Calculated properties

[DFT-PBEsol] ⅔ NC + ⅓ P on the C face of 3C-SiC(111) (remark: counted from the hydrogen-terminated face): induced surface stress Δσ_s = -5.07 N/m
[r2SCAN+rVV10] LiNiGa2 [#225], (110)-oriented surface, no spin: surface energy = 1.13 J/m^2
[RPBE] EuRu2Ga2B [P4/mmm], (001) surface: DFT-RPBE adsorption energy E_ads of N = -0.08 eV
[DFT-r2SCAN] UIr2Si2 [#139]: magnetic moment per atom = 0.00 μ_B/atom
[r2SCAN+rVV10] scheelite SrWO4 [#88], (001)-oriented surface: surface energy = 0.69 J/m^2
[DFT-r2SCAN] Mg3AlP3 [#14]: ΔH_f = -0.76 eV/atom
[r2SCAN+rVV10] Nb2SiTe2 [#160]: magnetic moment per atom = 0.00 μ_B/atom
[r2SCAN+rVV10] scheelite ZrGeO4: magnetic moment per atom = 0.00 μ_B/atom
[DFT-r2SCAN] Nb3Os [#225], oxygen interstitial defect (O_{i}): binding energy E_b of one inserted O atom = 1.59 eV, ΔV on adding one O atom = 9.0 Å^3, total magnetic moment of the cell with one extra O atom relative to the pristine cell = 0.00 Bohr magnetons
[our DFT code (rVV10)] Zn on Ga in FER-type silica with 0 Ge: binding energy of CO = 65.1 kJ mol⁻¹, binding energy of CO2 = 62.8 kJ mol⁻¹, density = 2.02 g/cm³, maximum diameter of a sphere that can diffuse through = 3.4 angstrom
[r2SCAN+rVV10] CsIr2Si2 [#139]: atomic volume = 23.6 Å³ per atom
[DFT-PBE] Sc3Si2 [#127]: surface energy of the most stable facet and termination = 1.33 J/m^2
[VASP (PBEsol with hybrid band edges)] GaSe grown in a hydrogen ambient (10^0 bar, 500 °C, anion share 1) with P at a doping level of 10^20.7 cm⁻³ and given a post-growth anneal at 500 °C: log₁₀(p/cm⁻³) = 19.31, log10 of the compensating charge density in cm⁻³ = 16.1, supersaturation Δμ = 0.464 eV
[DFT-r2SCAN] AcPt2Pb2 [P21/m]: magnetic moment per atom = 0.00 μ_B/atom
[DFT-r2SCAN] YB3O6 [#72]: ΔH_f = -2.97 eV/atom
[our DFT code (r2SCAN)] BP, doped with 10^19 cm⁻³ Be, grown at 1100 °C with anion share 0.5: log₁₀(p/cm⁻³) = 18.85, decimal logarithm of the solubility in atoms per cubic centimetre = 19.13, supersaturation Δμ = -0.0696 eV
[a learned potential, on slabs that it relaxed and DFT didn't] SrLa3Ga4Al2 [Pmmn]: area-weighted surface energy of the Wulff shape (MLIP-relaxed slabs, no DFT relaxation) = 0.73 J/m^2, area fraction of the dominant facet family in the Wulff shape (MLIP-relaxed slabs, no DFT relaxation) = 52 %, Wulff shape flatness (MLIP-relaxed slabs, no DFT relaxation) = 2.42, elongation of the Wulff construction from slabs optimized with a machine learning interatomic potential but not with DFT = 1.03, sphericity of the equilibrium crystal shape from slabs relaxed with a machine-learning potential rather than DFT = 0.80
[our DFT code (PBEsol)] Si: silicon with 1 C, 2 O and 2 H added, structure 321179: energy relative to the initial configuration = -6.89 eV
[DFT-PBE] C15 SrIr2: atomic volume = 19.4 Å³ per atom
[r2SCAN, against HSE06's band edges] CuAlTe2 [#65], hydrogen interstitial defect (H_{i}): donor ionization energy ΔE_D from the conduction band edge = 1.01 eV, acceptor level of interstitial hydrogen above the valence-band maximum = 0.62 eV, distance of the deepest charge transition level from the closer band edge = 0.62 eV
[r2SCAN+rVV10] Ba2InSbSe5 [#36], (110)-oriented surface: surface energy = 0.59 J/m^2
[DFT-r2SCAN] RaRhGe [#62]: atomic volume = 29.1 Å³ per atom
[r2SCAN+rVV10] B2 ZrRu [Pm-3m], (211) surface: work function = 3.40 eV
[DFT-r2SCAN] ZnBe2O3 [Cmc21]: magnetic moment per atom = 0.00 μ_B/atom